Calculated properties

compound & symmetry & theory & remark & result \\
\hline
tetragonal SrCo$_2$Ge$_2$ & I4/mmm, No. 139 & DFT (r2SCAN) & - & energy released in the reaction with solid sulfur 3.54 eV per S atom; first-step mass gain due to S uptake 9.1 % \\
tetragonal CaCo$_2$Si$_2$ & I4/mmm, No. 139 & DFT (r2SCAN) & - & energy released in the reaction with solid sulfur 4.10 eV per S atom; first-step mass gain due to S uptake 15.0 % \\
tetragonal Sr$_2$Fe$_4$GeP$_3$ & P4mm, No. 99 & DFT (r2SCAN) & the crystal is unstable & energy released in the reaction with solid sulfur 4.56 eV per S atom \\
trigonal YCu$_2$P$_2$ & P-3m1, No. 164 & DFT (r2SCAN) & - & energy released in the reaction with solid sulfur 1.61 eV per S atom; first-step mass gain due to S uptake 17.3 % \\
MnNi4 & I4/m & DFT (r2SCAN) & the crystal is unstable & energy released in the reaction with solid sulfur 1.70 eV per S atom \\
B19 MoRh & Pmma & DFT (r2SCAN) & - & energy released in the reaction with solid sulfur 1.47 eV per S atom; first-step mass gain due to S uptake 16.1 % \\
C15 CaNi$_2$ & Fd-3m, No. 227 & DFT (r2SCAN) & - & energy released in the reaction with solid sulfur 4.76 eV per S atom; first-step mass gain due to S uptake 4.7 % \\
hexagonal Fe$_3$GaSi$_2$ & P6/mmm, No. 191 & DFT (r2SCAN) & the crystal is unstable & energy released in the reaction with solid sulfur 1.563 eV per S atom \\
TaMoN & P4/nmm & DFT (r2SCAN) & - & energy released in the reaction with solid sulfur 1.49 eV per S atom; first-step mass gain due to S uptake 22.0 % \\
orthorhombic MoAlGe & Fdd2, No. 43 & DFT (r2SCAN) & - & energy released in the reaction with solid sulfur 1.77 eV per S atom; first-step mass gain due to S uptake 20.5 % \\
tetragonal MnCo$_5$Ga$_2$ & I4/mmm, No. 139 & DFT (r2SCAN) & the crystal is unstable & energy released in the reaction with solid sulfur 1.87 eV per S atom \\
trigonal Fe$_2$Ga$_3$ & P-3m1, No. 164 & DFT (r2SCAN) & - & energy released in the reaction with solid sulfur 1.481 eV per S atom; first-step mass gain due to S uptake 23.3 % \\